DFT (r2SCAN) run on trigonal Bi2MgO6 (No. 150) finished: net magnetic moment μ = 0.00 μ_B/atom
DFT (r2SCAN) run on monoclinic SiO2 (No. 12) finished: enthalpy of formation = -3.00 eV per atom [expt.: SiO2 (tridymite): formation enthalpy = -217.1 kcal/mol]